DFT results

Formula, Space group, System, Functional, Remark, Result
interstitial H near the interface of SiO2 on Si(001) under 1.5% biaxial compression, -, "0.5 Å into the amorphous SiO2 from interface 1, bonded to 1 Si at charge +1, bonded to 1 Si at charge -1, Fermi level at the VBM of Si, against H2 molecules", HSE06, one site in one model; a lower state of another sort isn't counted; not checked against measurements, "ΔEf, charge state -1 2.06 eV"
4H-carborundum, -, "O_{i} center, 4H polytype, charge -1, spin 1/2, about Cs symmetry, nucleus: Si with 4 C at 1.87 to 1.89 Å, 2.73 Å from the atom with the most spin, mean of 2 alike", HSE06, "this charge is never the stable one; probably depends on the cell's size; rough, as it's sensitive to the k-mesh; the isotropic part lacks core polarization", isotropic part of the ²⁹Si hyperfine tensor -18.6 MHz; b(²⁹Si) (A∥ = a + 2b) -1.76 MHz
N2O(ad) → N2(ad) + O(ad) on EtCp/Ru(0001) (EtCp precoverage 1.9 × 10¹⁴ cm⁻²), -, in-plane cell area 1.59 nm², r²SCAN+rVV10//rev-vdW-DF2, not checked against measurements, "surface reaction energy ΔE, each adsorbate in its own cell -2.59 eV"
CsCl-type ruthenium monoaluminide, -, Ni_{Ru} center, RPBE, not checked against measurements, "V_rel -2.4 Å³; rate of change of formation energy with (001) in-plane biaxial tensile strain 31 meV/%; dE_f/dε (uniaxial stress ∥ [100], tensile ε > 0) 11 meV/%"
"F-covered monoclinic ZrO2(-111), 18.0 F atoms/nm²", -, "reaction Zr(HCOO)* + 3 F* → Zr vacancy + ZrF3(HCOO)(g) at a top Zr atom (originally bonded to already come out onto the surface, 6.4 Å from its site, and has 6 F), after surface restructuring, in a cell of 1.33 nm²", r²SCAN+rVV10, "not checked against measurements; includes a rearrangement of the surface; the surface has many rebuilt forms, and lower ones may exist; the surface is metastable, as it has a lower form", energy to desorb the etch product 3.20 eV
reaction BOCH(CH2N(CH3)2)(CH3)* → dmap* + B* on Cu(111), -, dmap: 1-dimethylamino-2-propoxide, harmonic transition-state theory on r²SCAN+rVV10//rev-vdW-DF2, the same calculation in rev-vdW-DF2 missed its lab check on barriers, "log10 k_fwd (s⁻¹) at 200 °C -14.6; log10 k_fwd (s⁻¹) at 300 °C -9.8; log10 k_fwd (s⁻¹) at 400 °C -6.5; log10 of the reverse rate constant in s⁻¹ at 300 °C, per site at unit coverages 5.6"
amorphous In-Ga-Zn oxide (In:Ga:Zn = 5:1:6), -, "O atom (bonded to 2 In and 1 Ga; 3.36 Å from the defect) at interstitial H (charge +1; as a hydroxyl; nearest metals Zn at 2.5 Å, Zn at 2.6 Å, In at 2.6 Å, In at 2.6 Å and In at 2.8 Å)", LAK on r²SCAN geometries, such values missed their lab check; a learned potential made the glass, ¹⁷O quadrupole coupling constant (C_Q) 4.71 MHz
amorphous 1:2:1 indium-gallium-zinc oxide, -, "O atom (of a hydroxyl; neighbours Zn at 1.94 Å (which has 4 O), Ga at 1.96 Å (5 O), Zn at 2.23 Å (5 O); H at 0.978 Å; 0.98 Å from the defect) at interstitial H (charge +1; as a hydroxyl; nearest metals Ga at 2.3 Å, Zn at 2.4 Å, Ga at 2.5 Å, Zn at 2.7 Å and Ga at 2.9 Å), smeared by 1 eV, energy axis anchored to the peak position measured for ZnO", LAK with a full core hole on r²SCAN geometries, such values missed their lab check; a learned potential made the glass, "E_onset (O K-edge, σ = 0.25 Mb) 534.27 eV; normalized first moment of the O K-edge XAS spectrum over 528–548 eV 539.57 eV; oxygen K-edge absorption peak energy (1st of 3 peaks) 536.1 eV; absorption peak position E_peak at the O K edge (peak 2 of 3) 538.2 eV; O K-edge XANES peak position (peak 3 of 3) 544.5 eV"
O3 adsorbate on a clean MgO(100) substrate, -, 0.71 intact molecules per nm², RPBE-D3//r²SCAN+rVV10, "the gap nearly closes, so it's sensitive to the cell and method", adsorption energy E_ads (negative = exothermic) -0.68 eV
gaseous SiF(NCO)⁻, -, "doublet, anion of: fluoro(isocyanato)silicon", ωB97X-D3(BJ), -, zero-point energy correction 0.410 eV; harmonic wavenumber of the lowest-frequency vibration 67 cm⁻¹; maximum harmonic wavenumber ν̃_max 2335 cm⁻¹
bare W(110), -, "reaction HfCp(NMe2)3 → Hf(C5H5)(NMe2)2* + NMe2* (HfCp(NMe2)3 = (cyclopentadienyl)tris(dimethylamido)hafnium) at a full inhibitor layer of butylphosphonic acid (bound by BuPO3H2 → PC4H10O3* + ½ H2; 5.4 per nm²), 1.48 nm² cell, gas at 10 Pa", transition-state theory on rev-vdW-DF2//r²SCAN+rVV10, "not checked against measurements; a surface atom is drawn up, over an unknown barrier; from a constrained structure, not a true saddle; with estimated vibrations", "log10 of the first-order rate constant for reaction of the adsorbed species, in s⁻¹, at 250 °C -86.3"
step Al(CH3CH(CH2)CH3)I2* → AlI2* + CH3CH(CH2)CH3* on the Al/Sc-terminated Al3Sc(111) surface, -, -, harmonic transition-state theory on r²SCAN+rVV10//rev-vdW-DF2, the same calculation in rev-vdW-DF2 missed its lab check on barriers, "log10 k_fwd (s⁻¹) at 200 °C -0.3; log10 k_fwd (s⁻¹) at 300 °C 1.9; log10 k_fwd (s⁻¹) at 400 °C 3.5; log10 of the reverse rate constant in s⁻¹ at 300 °C, per site at unit coverages 6.2; common logarithm of the reaction probability per molecule striking the surface from the gas at 300 °C 0.0"
TaCl5 adsorbed on amorphous Si3N4 with 4.3 NH2 and 4.3 NH per nm², -, 0.86 intact molecules per nm², HSE06-D3//r²SCAN+rVV10, "not checked against measurements; one small patch, and a learned potential made the glass; the surface is metastable, as it has a lower form; a bond of the surface opens", adsorption energy E_ads (negative = exothermic) -2.29 eV
the reaction N2* → 2 N* on Si-terminated TiSi(210) (axes b < c < a), -, -, harmonic transition-state theory on r²SCAN+rVV10//rev-vdW-DF2, the same calculation in rev-vdW-DF2 missed its lab check on barriers, "log10 k_fwd (s⁻¹) at 200 °C 2.4; log10 k_fwd (s⁻¹) at 300 °C 3.9; log10 k_fwd (s⁻¹) at 400 °C 5.0; log10 of the reverse rate constant in s⁻¹ at 300 °C, per site at unit coverages -11.1; common logarithm of the reaction probability per molecule striking the surface from the gas at 300 °C -5.5"
a-HfO2 (6.7 OH/nm²), -, "reaction O-[C5H13O2Si]* + Hf(NEtMe)4 → O-Hf(NEtMe)3* + [C5H13O2Si]NEtMe* (Hf(NEtMe)4 = tetrakis(ethylmethylamido)hafnium) at a full inhibitor layer of trimethoxy(propyl)silane (bound by Si(nPr)(OMe)3 + H* → SiC5H13O2* + CH4O; 2.5 per nm²), less one molecule per cell,, A = 1.19 nm² per cell", r²SCAN+rVV10, not checked against measurements; an unconfirmed saddle; crowded by its periodic images; one patch of a glass that a learned potential made, Ea from the adsorbed state 1.78 eV
gaseous MoH2F2, -, name: difluorodihydridomolybdenum, binary-encounter-Bethe (BEB) theory on Hartree-Fock orbitals with an ωB97M-V threshold, not checked against measurements; Hartree-Fock's electronic state may differ from DFT's; a ground state's spin is unsure, total electron ionization cross section at 10 eV 0.0195 Å²; total electron ionization cross section at 12 eV 0.107 Å²; total electron ionization cross section at 15 eV 0.501 Å²; total electron ionization cross section at 20 eV 1.67 Å²; total electron ionization cross section at 30 eV 3.88 Å²; total electron ionization cross section at 50 eV 5.85 Å²
trigonal yttrium oxide fluoride, -, Ga_{Y} center, DD-RSH-CAM, this charge state isn't settled, "d_min(Ga–O), q = +3 1.83 angstrom; Ga displacement from the ideal lattice site, charge state +3 0.74 angstrom; d_min(Ga–O), q = +2 1.85 angstrom; Ga displacement from the ideal lattice site, charge state +2 0.55 angstrom; d_min(Ga–O), q = 0 1.86 angstrom; Ga displacement from the ideal lattice site, charge state 0 0.63 angstrom"
[LaCl(H2O)7]²⁺ dissolved in water, -, "SAP geometry, singlet spin state", B3LYP-D4/C-PCM with no outer waters, -, La-Cl distance 2.883 angstrom; shortest La–O(water) distance 2.615 angstrom; length of the longest lanthanum–water bond 2.651 angstrom
fluorite-type cobalt disilicide, #225, "vacancy-mediated zirconium diffusion on the cobalt sublattice, path: the lowest for long-range travel", PBEsol, a rival form or path lies close; not checked against measurements, energy barrier to migration with the cell volume changed hydrostatically by -1.5% 2.326 eV; energy barrier to migration with the cell volume changed hydrostatically by +1.5% 2.261 eV; migration energy at -2% biaxial strain in the (001) plane for the most favorable orientation 2.113 eV; migration energy at +2% biaxial strain in the (001) plane for the most favorable orientation 2.048 eV; lowest migration barrier over all orientations with uniaxial stress along [100] giving -1% strain 2.257 eV; lowest migration barrier over all orientations with uniaxial stress along [100] giving +1% strain 2.245 eV
wurtzite AlN with Ga on 4.17% of the cation sites and La on 4.17% of the cation sites, -, "stress-free, one quasi-random Al44Ga2La2N48 cell", r2SCAN, the same calculation in r2SCAN+rVV10 missed its lab check, high-frequency relative permittivity ε∞ perpendicular to c 4.47; ε∞ parallel to c 4.62
amorphous 5:1:3 indium-gallium-zinc oxide, -, "O atom (bonded to 2 In and 1 Ga; 3.44 Å from the defect) at an O vacancy holding one H (charge +1; as H on metal; the missing O was bonded to 1 Ga and 2 Zn; nearest metals Ga at 1.9 Å, Zn at 2.0 Å, Zn at 2.3 Å, In at 3.0 Å and Ga at 3.4 Å)", LAK on r²SCAN geometries, "such values missed their lab check; a learned potential made the glass; the sign means little, as η is near 1", ¹⁷O quadrupole coupling constant (C_Q) -4.26 MHz
clean Si0.75Ge0.25(001)-2×1, -, "band of the antisymmetric Si-H stretch of SiH2 bonded to Si (one mode per cell) at the reacting site after the step Si2H6(g) → Si2H5* + H* (at the two atoms of one dimer (bare Si and bare Si)), in-plane cell area of 2.4 nm²", r²SCAN+rVV10, the product may have lower forms, harmonic frequency ω 2217 cm⁻¹; fundamental frequency in the Morse oscillator model 2139 cm⁻¹; harmonic wavenumber after deuteration (H → D) 1602 cm⁻¹
the reaction MoO(C2H5)F3* → MoOF3* + C2H5* on Mo(110), -, -, rev-vdW-DF2, -, molybdenum-carbon distance in the activated complex (bond being broken) 2.82 angstrom; magnitude of the TS imaginary frequency with the slab atoms held fixed 97 cm⁻¹; net Bader charge of the adsorbate at the transition state -1.91 e; zero-point energy correction to the forward activation energy -0.04 eV
Al(CH3CH(CH2)CH3)Cl2 adsorbed on Al/Ir-terminated IrAl(110), -, -, optB88-vdW//rev-vdW-DF2, the same calculation in rev-vdW-DF2 missed its lab check, "E_ads (negative if bound) -2.21 eV; formation energy ΔEf with respect to solid aluminum and gaseous CH4, HCl and H2 -2.07 eV"